Simulation summary

Calculations on the aqueous equilibrium [Ag(C2H4NO2)(H2O)3] + C2H4NO2⁻ ⇌ [Ag(C2H4NO2)2]⁻ + 3 H2O (ligand, in any protonation state: glycinate) with LC-ωPBE-D3(BJ)/SMD//B3LYP-D4 with no outer waters (remark: the same calculation in ωB97M-V/SMD missed its lab check; the method's mean absolute error on like measurements is 10.4 log units) yield a lg K for complex formation at 25 °C of 10.6.